* osmium tetraphosphide (space group P41212), spin polarization neglected: r2SCAN meta-GGA formation enthalpy -0.4 eV/atom
* LaAuAs2 (space group Amm2): r2SCAN meta-GGA crystal density 8.83 g/cm^3, energy relative to the most stable decomposition products 8 meV/atom, cohesion energy 4.20 eV/atom, N(E_F) 0.15 per eV per atom